Simulation summary

crystal & case & functional & remark & result \\
\hline
amorphous ternary oxide containing indium and gallium in a mole ratio of 2 to 1 & Ga atom (bonded to 4 O; 3.43 Å from the defect) at interstitial H (charge -1; as H on metal; nearest metals Ga at 1.6 Å, In at 2.1 Å, Ga at 3.0 Å, Ga at 3.1 Å and Ga at 3.4 Å) & HSE06 on r2SCAN geometries & such values missed their lab check; a learned potential made the glass; usually not the lowest form at this charge & ⁷¹Ga quadrupole coupling C_Q (eQV_zz/h) 24.5 MHz \\
H2O adsorbed on Rh(111) precovered with 1.9 (Cp) per nm² & 1.57 nm² cell & RPBE//rev-vdW-DF2 & the same calculation in rev-vdW-DF2 missed its lab check on clean surfaces & energy of adsorption (negative = exothermic) -0.11 eV \\